Calculated properties

MgCdAt4 (I41/a) by LDA => theoretical energy band gap 1.3 eV
silver tetrachloroaurate (AgAuCl4) (C2/c), biaxial ε∥ = +1%, (001) plane by HSE06+D3(BJ) => theoretical energy band gap 2.0 eV
Hf2Ge (I4/mcm), uniaxial [100] strain of +4.5% by r²SCAN => Drude ħω_p (rms average over x, y and z) 3.575 eV, directionally averaged resistivity–mean free path product 21.10 10⁻¹⁶ Ω m², strain-induced change in total energy 26.04 meV atom⁻¹, σ (uniaxial, tension positive) 9.443 GPa
KNaAu2Te2 (P-3m1) by PBEsol+D3 => theoretical energy band gap 0.0 eV
IGZO (InGaZnO4) (R3m), biaxial ε∥ = -2%, (11-20) plane by MACE-MPA-0 (machine-learned potential) => strain-induced change in total energy 6.558 meV atom⁻¹, average of the two in-plane principal stresses (tension taken as positive) -4.247 GPa
iridium monoboride (IrB) (Cmcm) by PET-OMAD-S (machine-learned potential) => volume 10 Å3/atom
AgZnVS3O (P1) by PBEsol+U => harmonic mean of the directional hole effective masses 0.870 mₑ, E_mix (ref. AgZnVO4 and AgZnVS4, both I-4) -3.604 meV atom⁻¹
Cs2SrCaBr6 (Fm-3m) by r2SCAN+rVV10 => electron effective mass m* 0.35 mₑ
Ta2Nb2Mo3Pt (Pmmm) by MACE-MPA-0 (machine-learned potential) => Voigt–Reuss–Hill shear modulus 82.57 GPa, modulus of elasticity (Hill average) 222.9 GPa, ω_max(Γ) of the simulation cell 224.1 cm⁻¹, E_mix (ref. Nb4Mo3Pt and Ta4Mo3Pt, both Pmmm) 7.910 meV atom⁻¹, polycrystalline Poisson's ratio ν (Hill average) 0.350, longitudinal acoustic velocity (polycrystalline average) 5.317 km/s
Zn4TeSeCl4 (C2/m) by LDA (remark: doubtful: it includes the strain energy of another functional's geometry) => heat of formation -0.8 eV per atom
CaLiSn (I4/mmm) by PET-OMAD-S (machine-learned potential) => heat of formation -0.5 eV per atom
CsLiCu2Br4 (I222), +1% [100] uniaxial strain, lateral dimensions fixed by vdW-DF3-opt1 => strain-induced change in total energy -0.040 meV atom⁻¹, σ (uniaxial, tension positive) 0.237 GPa